DFT results

| crystal | space group | system | method | mean distance from Al to its 4 nearest neighbours [Å] |
|---|---|---|---|---|
| AlInGaSb3 | #31 | superlattice period 2 + 2 | DFT (PBE) | 2.712 |